First-principles data

formula, space group, system, method, result, measured
half-Heusler TiPtGe, "F-43m, #216", -, LAK, lowest optical phonon at the zone centre (negative if imaginary) 210.1 cm⁻¹, -
CaPbNb2O6, "P4/mmm, #123", -, MACE-MPA-0 (machine-learned potential), volume 13 Å³/atom, -
γ-InSe, "R3m, #160", +1.6% uniaxial deformation along [11-20], HSE06+D3(BJ)-ATM, calculated smallest direct gap 0.890 eV, "unstrained InSe (rhombohedral, R3m): smallest direct gap = 1.35 eV"
ZrS2, -, 2D form, SCAN, calculated band gap 1.6 eV, -